DFT-HSE06 predicts that Ag2CuPS4 (I-42m) has a calculated direct band gap of 1.42 eV, a calculated band gap with SOC of 1.42 eV, a density of 4.45 g/cm^3 and an energy relative to competing phases of 59 meV per atom.

r2SCAN+rVV10 predicts that Y₂Ca₂Se₅ (R3̄m, no. 166) has a calculated direct band gap of 2.50 eV.